DFT results

We ran PBEsol on corundum-type In2O3 and found that its structural energy difference relative to the Ia-3 form is 24.64 meV/atom.
When hexagonal La2O3 (space group P6/mmm, No. 191) (input structure in space group P-62m) is calculated with PBE, the structural energy difference relative to the Ia-3 form is 233.4 meV/atom.